Calculated properties

- ThRuSi3 in No. 107, Ru_Th (q = 0), 25 atoms/cell: r²SCAN+SOC near-Fermi-level density of states (DOS, window half-width ≈ 0.4 eV) 0.352 states/eV per atom
- La2Zn5Al3 in No. 115: BLYP near-Fermi-level density of states (DOS, window half-width ≈ 0.4 eV) 0.449 states/eV per atom
- Ba2CuZnO4 in P4/mmm, B substituting for Zn, 1 in 4: DFT (r2SCAN) near-Fermi-level density of states (DOS, window half-width ≈ 0.4 eV) 0.160 states/eV per atom
- Ni5GeS2 in No. 139, Ge_S (q = 0), 32 atoms/cell: DFT (LDA) near-Fermi-level density of states (DOS, window half-width ≈ 0.4 eV) 0.566 states/eV per atom
- Nb2Co3Ir3 in Fmmm: DFT (LDA) near-Fermi-level density of states (DOS, window half-width ≈ 0.4 eV) 0.811 states/eV per atom
- LaAu2Ge2 in P4/nmm, neutral O interstitial, 40-atom cell: HISS near-Fermi-level density of states (DOS, window half-width ≈ 0.4 eV) 0.265 states/eV per atom
- Mn2Al5 in No. 166: hybrid DFT (HSE06) near-Fermi-level density of states (DOS, window half-width ≈ 0.4 eV) 0.235 states/eV per atom
- Zr2Pd4ZnAl in No. 164, V_Zn (q = 0), 72 atoms/cell: DFT (LDA) near-Fermi-level density of states (DOS, window half-width ≈ 0.4 eV) 0.578 states/eV per atom
- SrNiGe3 in No. 107, Fe_Ni, 1 out of 5: rVV10 near-Fermi-level density of states (DOS, window half-width ≈ 0.4 eV) 0.389 states/eV per atom
- Sc2Ag3 in No. 139, V_Sc (q = 0), 25 atoms/cell: r²SCAN+D3(BJ)-ATM+SOC near-Fermi-level density of states (DOS, window half-width ≈ 0.4 eV) 0.632 states/eV per atom
- NaSiGe5 in No. 36: DFT (r2SCAN) near-Fermi-level density of states (DOS, window half-width ≈ 0.4 eV) 0.249 states/eV per atom, ω_max(Γ) of the simulation cell 367.8 1/cm
- MgTi2O4 in No. 160, Se_O (site 4 of 4), 1 out of 16: BEEF-vdW near-Fermi-level density of states (DOS, window half-width ≈ 0.4 eV) 0.488 states/eV per atom
- NbAu2 in P6/mmm, Zr substituting for Au, 3.12% Zr: DFT (PBEsol) near-Fermi-level density of states (DOS, window half-width ≈ 0.4 eV) 0.485 states/eV per atom
- Mn3SnGe2 in P6/mmm, In substituting for Ge, 1 in 12: DFT (PBEsol) near-Fermi-level density of states (DOS, window half-width ≈ 0.4 eV) 0.649 states/eV per atom, spin polarization ratio near the Fermi energy -4.62 %, total spin moment m_s of the cell 34.56 Bohr magnetons, maximum local spin moment 2.064 Bohr magnetons
- Sc4ZrN4 in I4/m, neutral Sc vacancy, 36-atom cell: DFT (r2SCAN) near-Fermi-level density of states (DOS, window half-width ≈ 0.4 eV) 0.288 states/eV per atom
- Ti2SiAsTe2, As_Ti (q = 0) in a sheet, 24 atoms/cell: DFT (r2SCAN) near-Fermi-level density of states (DOS, window half-width ≈ 0.4 eV) 0.339 states/eV per atom